Calculated properties

Task: estimate the HSE06 result for BaVAs2O8 (C2/m) (at 15 GPa).
Answer: largest atomic spin magnetic moment 0.972 Bohr magnetons

Task: estimate the MACE-MPA-0 (machine-learned potential) result for tetragonal MoV8 (I4/mmm).
Answer: lowest zone-centre optic mode frequency (negative when imaginary) 145.6 cm^-1

Task: estimate the PBEsol+D3(BJ) result for trigonal SrNa2Se2 (P-3m1) (biaxial ε_∥ = -2%, (11-20) plane).
Answer: calculated VBM–CBM gap 2.53 eV

Task: estimate the HSE06 result for tetragonal LuYSb (P4/nmm) (remark: doubtful: it includes the strain energy of another functional's geometry).
Answer: E_form -0.96 eV/atom